* Ga(NEt2)3 adsorbed on bare Cu(111), coverage 0.67 per nm², intact: r²SCAN+rVV10 net Bader charge on the adsorbate -0.21 e, work function change on adsorption -1.07 eV
* atomic nitrogen adsorbed on the clean (111) facet of Rh, coverage 1.01 per nm²: RPBE shortest bond from adsorbate N to surface Rh 1.90 Å
* alpha-quartz silicon dioxide, Al-for-Si substitution, charge +1, spin 1, about C2 symmetry, nucleus: O with 2 Si at 1.59 to 1.64 Å, 2.55 Å from the atom with the most spin, mean of 2 alike: r²SCAN on HSE06 geometries (remark: HSE06, which gave the structure, may spread the hole too far; in a test radical the isotropic part was over 25% off the all-electron value) isotropic ¹⁷O hyperfine coupling a -3.23 MHz, axial ¹⁷O hyperfine coupling b (A∥ = a + 2b) -6.42 MHz
* TaP (I41md), free-standing 1.24 nm diameter [110] nanowire, 36 atoms per repeat, as Ta18P18: PBEsol on rescaled r²SCAN geometries (remark: this method missed its lab check on elements' work functions; partly reconstructed from the ideal cut) work function 4.51 eV